Computed values

Formula & Theory & Remark & Result \\
\hline
C2/c SrSiO3(10-1) on Cmcm Al2TiO5(011) & r²SCAN+rVV10 & - & work of separation 0.936 J/m²; shortest distance across 1.80 Å; interface dipole -0.380 eV \\
YP (100)/PrPt$_{2}$ (100) stack, fit 3 & r²SCAN+rVV10 & - & work of separation 1.93 J/m²; shortest distance across 2.39 Å; contact potential -0.152 eV \\
Ru(0001) on Li2O(111) (antifluorite structure) & r²SCAN+rVV10 & this method failed a lab check: a work of adhesion's change between two substrates & work of separation 0.680 J/m²; work of adhesion (at most twice the metal's surface energy) 0.683 J/m²; contact angle 142 degrees \\
R-3m RbTmS2(10-14) on R-3 CaPdF6(01-12) & r²SCAN+rVV10 & - & work of separation 1.49 J/m²; shortest distance across 2.05 Å; interface dipole -1.78 eV \\